According to HSE06, Zn on Sn's site next to interstitial H in rutile SnO2 in P42/mnm (charge 0, spin 1/2, about C1 symmetry, nucleus: Sn with 6 O at 1.99 to 2.16 Å, 2.16 Å from the atom with the most spin) (remark: the isotropic part lacks core polarization) has a principal ¹¹⁹Sn hyperfine coupling constant of smallest magnitude of 119 MHz, an intermediate-magnitude principal value of the ¹¹⁹Sn hyperfine tensor of 124 MHz and a principal ¹¹⁹Sn hyperfine coupling constant of largest magnitude of 141 MHz.